Calculated properties

- BaCaCdAsBi [Cmc21], (100) surface, 4.6 Å slab: r²SCAN ionization potential 2.97 eV